When orthorhombic MoWGe<sub>2</sub>Si<sub>2</sub> (Aem2) (2/2 superlattice) is calculated with DFT-PBEsol, the formation energy is -0.30 eV per atom. We ran DFT-PBE on trigonal Rb<sub>2</sub>Au<sub>6</sub>P<sub>2</sub>IBr (P3m1) (1/1 superlattice) and found that its formation energy is -0.34 eV per atom. When a sheet of MoTe2 (two layers, turned 180°, Te over a hollow) is calculated with r2SCAN+rVV10 (remark: doubtful: two programs disagree under rev-vdW-DF2), the binding energy of the two layers is 0.292 J/m². We ran DFT-PBEsol on tetragonal LaScTaNbO<sub>8</sub> (I-4) (1/1 superlattice) and found that its density is 6.624 g/cm³, its mean distance to the nearest neighbour is 1.956 Å, its lattice constant a is 5.187 Å, its lattice constant c is 10.92 Å, its mean distance from Nb to its 4 nearest neighbours is 1.878 Å and its mean distance from Ta to its 4 nearest neighbours is 1.885 Å. When a nanosheet of PbI<sub>2</sub> (lead iodide) (2L, parallel orientation, I eclipsing I) is calculated with revPBE+D3, the electron affinity is 3.69 eV. We ran r2SCAN+rVV10 on a nanosheet of WSSe (parallel bilayer, Se-on-S stacking) and found that its theoretical smallest direct gap is 1.293 eV. When monoclinic PdPtSi<sub>2</sub> (palladium platinum silicide) (P2<sub>1</sub>/m) (1/1 superlattice) is calculated with DFT-PBEsol, the formation energy is -0.70 eV per atom. When Ge2SiCAs4O2 (P1) (2 + 2 superlattice) is calculated with MACE-MPA-0 (machine-learned potential), the volume is 19.9 Å³ per atom.